Calculated properties

1. CaAgSn3 (I4mm): hybrid DFT (HSE06) formation energy -0.19 eV per atom
2. ordered SnS1.25Se0.75 (Pm, #6): HSE06+D3(BJ) formation energy -0.55 eV per atom
3. SrCd3In6O12Te (R3m, #160): DFT (r2SCAN) formation energy -1.54 eV per atom
4. Fe3CoNi2Zn2N2 (Fmmm, #69): DFT (r2SCAN) formation energy -0.11 eV per atom